α-cristobalite SiO2(101) with 4.9 single silanols per nm², C atom (in C7H9O3Ru; bonded to 2 H and 2 C) of the adsorbed product of the step O-Ru(EtCp)* + O3 → O-Ru(EtCpO3)* (earlier: Ru(EtCp)(dmpd) binds at O-H and loses dmpd as Hdmpd; dmpd = 2,4-dimethylpentadienyl), coverage 0.61 per nm²
functional: r²SCAN ΔSCF on r²SCAN+rVV10 geometries
remark: not checked against measurements; the product may have lower forms
core-level C 1s binding-energy shift (relative to C bonded to 2 H and 2 C in gaseous Ru(EtCp)(dmpd)): -0.13 eV
initial-state part of the C 1s shift (relative to C bonded to 2 H and 2 C in gaseous Ru(EtCp)(dmpd)): 0.42 eV
final-state (screening) part of the C 1s shift (relative to C bonded to 2 H and 2 C in gaseous Ru(EtCp)(dmpd)): -0.55 eV

fluorinated monoclinic HfO2(-111) with a surface F density of 18.3 × 10¹⁴ cm⁻², C atom (bonded to 3 H and Si; one of 3 alike) of intact adsorbed SiMe3(OMe), coverage 0.76 per nm²
functional: PBEsol ΔSCF on r²SCAN+rVV10 geometries
remark: not checked against measurements; the surface is metastable, as it has a lower form; a bond of the surface opens
C 1s core-level shift vs. C bonded to 3 H and Si in gas-phase SiMe3(OMe): 0.96 eV

hydroxylated α-Al2O3(0001) (15.3 bridging OH/nm²), C atom (in a molecule with no bond to the surface; bonded to 3 H and C) of intact adsorbed EtCOOH, coverage 0.73 per nm²
functional: r²SCAN ΔSCF on r²SCAN+rVV10 geometries
remark: not checked against measurements
C 1s core-level shift relative to C bonded to 3 H and C in gas-phase EtCOOH: -0.85 eV
initial-state part of the C 1s shift (relative to C bonded to 3 H and C in gaseous EtCOOH): -0.24 eV
final-state (screening) part of the C 1s shift (relative to C bonded to 3 H and C in gaseous EtCOOH): -0.61 eV

hydroxylated β-Ga2O3(010), with 5.8 terminal OH and 5.8 bridging OH per nm², C atom (in C6H6N; bonded to H and 2 C; one of 5 alike) of the adsorbed product of the step OH* + aniline → NHPh* + H2O, coverage 0.73 per nm²
functional: PBEsol ΔSCF on r²SCAN+rVV10 geometries
remark: not checked against measurements; the product may have lower forms
core-level C 1s binding-energy shift (relative to C bonded to H and 2 C in gaseous aniline, C-C 1.39 to 1.40 Å): -1.21 eV

bare β-Si3N4(0001), C atom (bonded to 2 H, C and Al, and to Si of the surface) of intact adsorbed AlEt3, coverage 0.67 per nm²
functional: r²SCAN ΔSCF on r²SCAN+rVV10 geometries
remark: not checked against measurements; the surface is metastable, as it has a lower form; at best metastable, as a reacted form is lower
XPS chemical shift of C 1s with respect to C bound to 2 H, C and Al in gaseous triethylaluminium: 1.14 eV
initial-state core-level binding-energy shift of C 1s relative to C bonded to 2 H, C and Al in TEAl gas: 2.49 eV
carbon 1s core-level shift, final-state component, relative to C bonded to 2 H, C and Al in gaseous triethylaluminum (TEAl): -1.35 eV

adsorbate-free Mo(110), C atom (bonded to 3 H and N; C-N 1.45 Å) of intact adsorbed Mo(NMe2)4, coverage 0.89 per nm²
functional: r²SCAN ΔSCF on r²SCAN+rVV10 geometries
remark: not checked against measurements; partly dissociated, with a bond stretched by over 18%; the hole is probably overscreened in this small cell; a charge-transfer final state, so the main line may lie higher
core-level C 1s binding-energy shift (relative to C bonded to 3 H and N in gaseous Mo(NMe2)4, after adding the adsorbate-free surface's work function): 0.50 eV
final-state (screening) part of the C 1s shift (relative to C bonded to 3 H and N in gaseous Mo(NMe2)4, after adding the adsorbate-free surface's work function): -1.88 eV

adsorbate-free W(110), C atom (bonded to H and 2 C, and to 2 W of the surface; one of 3 alike) of intact adsorbed (benzene)(1,3-cyclohexadiene)ruthenium, coverage 0.88 per nm²
functional: PBEsol ΔSCF on r²SCAN+rVV10 geometries
remark: not checked against measurements; partly dissociated, with a bond stretched by over 18%
core-level C 1s binding-energy shift (relative to C bonded to H, 2 C and Ru in gaseous Ru(C6H6)(chd), a weighted mean over 8 such atoms, after adding the adsorbate-free surface's work function): -0.50 eV

dimerized Si(100) (2×1) fully covered by OH/H pairs, one per dimer, with the OH groups in line along one side of the row, C atom (in a molecule with no bond to the surface; bonded to 3 H and Si; one of 3 alike) of intact adsorbed SiMe3(OEt), coverage 0.85 per nm²
functional: HSE06 ΔSCF on r²SCAN+rVV10 geometries
remark: not checked against measurements; the surface is metastable, as it has a lower form
core-level C 1s binding-energy shift (relative to C bonded to 3 H and Si in gaseous SiMe3(OEt)): -0.24 eV

bare TiN(100), C atom (bonded to 3 H and N; one of 8 alike) of intact adsorbed Sn(NMe2)4, coverage 0.86 per nm²
functional: PBEsol ΔSCF on r²SCAN+rVV10 geometries
remark: not checked against measurements; at best metastable, as a reacted form is lower; the hole is probably overscreened in this small cell
vacuum-referenced C 1s binding-energy shift (using the adsorbate-free surface work function) relative to C bonded to 3 H and N in gaseous Sn(NMe2)4: -1.52 eV

hydroxylated monoclinic ZrO2(-111), with 4.5 bridging OH per nm², C atom (bonded to 3 H and C) of intact adsorbed BuPO3H2, coverage 0.75 per nm²
functional: PBEsol ΔSCF on r²SCAN+rVV10 geometries
remark: not checked against measurements; at best metastable, as a reacted form is lower
core-level C 1s binding-energy shift (relative to C bonded to 3 H and C in gaseous BuPO3H2): -0.56 eV

bare Cu(111), C atom (bonded to 2 H, N and C) of intact adsorbed AlH3(NEtMe2), coverage 1.14 per nm²
functional: RPBE ΔSCF on r²SCAN+rVV10 geometries
remark: not checked against measurements; at best metastable, as a reacted form is lower; the hole is probably overscreened in this small cell
core-level C 1s binding-energy shift (relative to C bonded to 2 H, N and C in gaseous AlH3(NEtMe2), after adding the adsorbate-free surface's work function): -1.09 eV

AlN(0001), with three F for every four top Al atoms, C atom (in C2H5; bonded to 3 H and C, and to Al of the surface) of reacted ZnEt2 (split into C2H5Zn (on F) and C2H5 (on Al)), coverage 1.00 per nm²
functional: HSE06 ΔSCF on r²SCAN+rVV10 geometries
remark: not checked against measurements; the slab has an unscreened polarization field; other products may be lower
C 1s CLS referenced to C bonded to 3 H and C in the free ZnEt2 molecule: 0.52 eV

bare GaN(10-10), C atom (in C8H13Pt; bonded to 3 C, and to N of the surface) of reacted Pt(MeCp)Me3 (split into C8H13Pt (on Ga and N) and CH3 (on Ga)), coverage 1.01 per nm²
functional: PBEsol ΔSCF on r²SCAN+rVV10 geometries
remark: not checked against measurements; other products may be lower
core-level C 1s binding-energy shift (relative to C bonded to 3 C and Pt in gaseous Pt(MeCp)Me3): 0.95 eV

bare Si0.5Ge0.5(100) in the p(2×2) buckled-dimer reconstruction, C atom (bonded to F and 2 C; one of 2 alike) of intact adsorbed hexafluorobutadiene, coverage 0.82 per nm²
functional: PBEsol ΔSCF on r²SCAN+rVV10 geometries
remark: not checked against measurements; one random arrangement of the alloy; less sure, as electrons probably drifted into a level that the hole pulls down
C 1s BE shift referenced to C bonded to 2 C and F in gas-phase C4F6: -2.25 eV

bare (110) face of GaAs, C atom (bonded to 3 H and N; one of 8 alike) of intact adsorbed Hf(NMe2)4, coverage 0.74 per nm²
functional: PBEsol ΔSCF on r²SCAN+rVV10 geometries
remark: not checked against measurements
C 1s CLS referenced to C bonded to 3 H and N in free Hf(NMe2)4, average of 8 like atoms: -0.21 eV

hydroxylated wz-ZnO(0001) (5.6 μ-OH nm⁻²), C atom (in C4H12GaN2; bonded to 3 H and N; C-N 1.47 Å; one of 2 alike) of the adsorbed product of the step O-H* + Ga(NMe2)3 → O-Ga(NMe2)2* + HNMe2, coverage 0.92 per nm²
functional: PBEsol ΔSCF on r²SCAN+rVV10 geometries
remark: not checked against measurements; the slab has an unscreened polarization field; the product may have lower forms
core-level C 1s binding-energy shift (relative to C bonded to 3 H and N in gaseous Ga(NMe2)3): -2.26 eV

bare Ir(111), C atom (in CO; bonded to O, and to 3 Ir of the surface) of the adsorbed product of the step CCTBA → CO* + C11H10Co2O5* (CCTBA dissociates at its Co-C bond), coverage 0.98 per nm²
functional: PBEsol ΔSCF on r²SCAN+rVV10 geometries
remark: not checked against measurements; the product may have lower forms
core-level C 1s binding-energy shift (relative to C bonded to O and Co in gaseous CCTBA, a mean over 6 such atoms, after adding the adsorbate-free surface's work function): -2.00 eV

adsorbate-free Co(0001), C atom (bonded to H and 2 C, and to Co of the surface; C-C 1.43 to 1.44 Å, C-surface Co 2.36 Å; one of 2 alike) of intact adsorbed PhSH, coverage 1.19 per nm²
functional: RPBE ΔSCF on r²SCAN+rVV10 geometries
remark: not checked against measurements; at best metastable, as a reacted form is lower
core-level C 1s binding-energy shift (relative to C bonded to H and 2 C in gaseous PhSH, C-C 1.39 to 1.40 Å, after adding the adsorbate-free surface's work function): -0.59 eV

(2×2)-O/Ru(0001) (0.25 ML, hcp hollow), C atom (in C7H9Ru; bonded to H, 2 C and Ru; one of 4 alike) of the adsorbed product of the step Ru(EtCp)2 → Ru(EtCp)* + EtCp*, coverage 0.99 per nm²
functional: r²SCAN ΔSCF on r²SCAN+rVV10 geometries
remark: not checked against measurements; the product may have lower forms
core-level C 1s binding-energy shift (relative to C bonded to H, 2 C and Ru in gaseous Ru(EtCp)2, the lower in binding energy of 2 such, after adding the adsorbate-free surface's work function): 0.26 eV
initial-state part of the C 1s shift (relative to C bonded to H, 2 C and Ru in gaseous Ru(EtCp)2, the lower in binding energy of 2 such, after adding the adsorbate-free surface's work function): 2.27 eV
final-state (screening) part of the C 1s shift (relative to C bonded to H, 2 C and Ru in gaseous Ru(EtCp)2, the lower in binding energy of 2 such, after adding the adsorbate-free surface's work function): -2.01 eV

clean CoSi2(111) with the surface stacking sequence Si/Co/Si, C atom (bonded to 3 H and N; one of 6 alike) of intact adsorbed SiH(NMe2)3, coverage 0.91 per nm²
functional: RPBE ΔSCF on r²SCAN+rVV10 geometries
remark: not checked against measurements; at best metastable, as a reacted form is lower; the hole is probably overscreened in this small cell
ΔBE(C 1s) vs. C bonded to 3 H and N in SiH(NMe2)3(g) (adsorbate-free surface work function added): 0.10 eV

fluorinated bixbyite Y2O3(111), with 3.1 bridging F per nm², C atom (in C3H9Si; bonded to 3 H and Si; C-Si 1.87 Å; one of 2 alike) of reacted SiMe3Cl (split into C3H9Si (on O) and Cl (on Y)), coverage 0.52 per nm²
functional: PBEsol ΔSCF on r²SCAN+rVV10 geometries
remark: not checked against measurements; other products may be lower
ΔBE(C 1s) vs. C bonded to 3 H and 1 Si in Me3SiCl(g): -0.79 eV

SiO2/4H-SiC structure with polar interfaces, C atom (bonded to 1 C at 1.52 Å and 3 Si at 1.97 to 1.98 Å; 1.6 Å from the defect's centre; 3.2 Å into the 4H-SiC from the interface at the C face (000-1) of 4H-SiC) at a Si vacancy (charge +2; 3.8 Å into the 4H-SiC from the interface at the C face (000-1) of 4H-SiC) in a stack
functional: PBEsol ΔSCF on HSE06 geometries
remark: atoms' shifts narrowly missed their lab check; one small model of the interface; atoms move off their sites
C 1s CLS vs. the same atom with the defect absent: 1.67 eV
C 1s initial-state shift referenced to the same atom without the defect: 1.93 eV
ΔEB^final(C 1s), screening term only, vs. the same atom without the defect: -0.26 eV

adsorbate-free Ta(110), C atom (bonded to H and 2 O, and to Ta of the surface) of intact adsorbed HCOOH, coverage 0.81 per nm²
functional: PBEsol ΔSCF on r²SCAN+rVV10 geometries
remark: not checked against measurements
ΔBE(C 1s) vs. C bonded to H and 2 O in HCOOH(g) (adsorbate-free surface work function added): -3.64 eV

bare C54-TiSi2(001), C atom (bonded to 3 H and O) of intact adsorbed SiMe3(OMe), coverage 0.64 per nm²
functional: r²SCAN ΔSCF on r²SCAN+rVV10 geometries
remark: not checked against measurements; the thin slab distorts; the surface is metastable, as it has a lower form; at best metastable, as a reacted form is lower; a bond of the surface opens
core-level C 1s binding-energy shift (relative to C bonded to 3 H and O in gaseous SiMe3(OMe), after adding the adsorbate-free surface's work function): -1.28 eV
initial-state part of the C 1s shift (relative to C bonded to 3 H and O in gaseous SiMe3(OMe), after adding the adsorbate-free surface's work function): 1.08 eV
final-state (screening) part of the C 1s shift (relative to C bonded to 3 H and O in gaseous SiMe3(OMe), after adding the adsorbate-free surface's work function): -2.36 eV